First-principles data

r²SCAN gives NbSn [#166] a V/N of 20 Å3/atom. PBEsol+DMFT gives Nb4ZnAlC2 [P-6m2] a largest paramagnetic-state d-shell local moment at long times of 0.114 μB, a largest instantaneous d-electron local moment of 1.706 μB and a quasiparticle mass renormalization of 1.086.